Simulation summary

Calculations on an O vacancy with added 2 H near the interface of amorphous Al2O3 on β-Ga2O3(-201) (1.1 Å into the β-Ga2O3 from interface 1) with HSE06 (remark: one site in one model; not checked against measurements) yield a binding energy (positive if bound) relative to 2 separate atoms of interstitial H 4.3 Å into the β-Ga2O3 (Fermi level at the CBM of β-Ga2O3) of 0.01 eV.